First-principles data

[HSE06 hybrid DFT] Na5GaGe2 (P21/m), neutral Na vacancy (13-fold site), 32-atom supercell, elemental reference states (remark: doubtful: it includes the strain energy of another functional's geometry): energy of formation = 1.12 eV
[r²SCAN+SOC] BaGa3Al (100) (I4mm), slab thickness = 13.6 Å (remark: doubtful): D(E) averaged from about 0.2 eV below to about 0.2 eV above E_F = 0.426 states/eV per atom
[HSE06 hybrid DFT] anti-ThCr2Si2-type La2BiO2, Mg replacing Bi, x_Mg = 20%: D(E) averaged from about 0.4 eV below to about 0.4 eV above E_F = 0.184 states/eV per atom
[MACE-MPA-0 (machine-learned potential)] Ba3Sr3SnGeO2 (R-3m) (remark: doubtful: the cell and its end members may not have kept one structure): formation energy referenced to the R-3m phases of Ba3Sr3Sn2O2 and Ba3Sr3Ge2O2 = 2.292 meV atom⁻¹
[r²SCAN+SOC] ThPt2Si2 (Fmmm): elastic-constant Debye temperature T_D = 250.0 K
[HSE06 hybrid DFT] Ti4Mn2Rh4Au2Al3Ga (Fmm2): atomic volume = 14.1 Å³ per atom
[EAM (force field)] FeCo6Pd (P3m1) (remark: without LO-TO splitting): highest phonon wavenumber at q = 0 (without LO–TO splitting) = 309 cm-1
[HSE06 hybrid DFT] Cs5HBr4 (110) (I4/mmm), slab thickness = 10.7 Å: electron affinity χ = 0.90 eV
[HSE06 hybrid DFT] SrCa3Pd4Cu2Ge6 (Cm): D(E) averaged from about 0.4 eV below to about 0.4 eV above E_F = 0.392 states/eV per atom, formation energy referenced to the Amm2 phases of Ca2Pd2CuGe3 and Sr2Pd2CuGe3 = -0.246 meV atom⁻¹
[PET-OMAD-S (machine-learned potential)] Cd5HgSe4Te2 (Cm), neutral Se-on-Te antisite (next to 4 Cd), 36-atom cell, from the pure elements: energy of formation = -0.43 eV
[GGA-PBEsol] Li2CdGe (Fm-3m): calculated band gap = 0.00 eV
[HSE06 hybrid DFT] bismuth oxyselenide (I4/mmm), Ag replacing Bi, site fraction 1/10: calculated widest DOS gap near the Fermi level E_F = 0.846 eV, calculated HOMO-LUMO energy gap ΔE_HL = 0.538 eV
[GGA-PBEsol] ZnN6 (C2), Si replacing N (site 6 of 8), site fraction 1/48 (remark: doubtful): calculated widest DOS gap near the Fermi level E_F = 1.400 eV
[GGA-PBEsol] Au3AgIn5 (I-4m2): D(E) averaged from about 0.2 eV below to about 0.2 eV above E_F = 0.334 states/eV per atom, arithmetic mean of the Voigt and Reuss shear moduli = 15.06 GPa, Hill Young's modulus E_H = 42.46 GPa, elastic stiffness coefficient c11 = 108.0 GPa, elastic stiffness coefficient c12 = 54.50 GPa, elastic stiffness coefficient c13 = 69.63 GPa
[rVV10] Cr2Se2ClI (Pmm2), S replacing I, site fraction 1/4: net μ_spin per cell = 23 Bohr magnetons, largest atomic spin magnetic moment = 2.901 Bohr magnetons
[r2SCAN meta-GGA] NiAgCu2Al6 (010) (Cm), slab thickness = 4.1 Å: surface energy = 1.23 J m⁻²